First-principles data

Q: What does SevenNet-l3i5 (machine-learned potential) give for V_Pb⁰ (site 3 of 3) in Pb5 S3 Se2 in C2/m, No. 12 (30 atoms per supercell, pure elements as reference)?
A: The defect formation energy is 1.44 eV.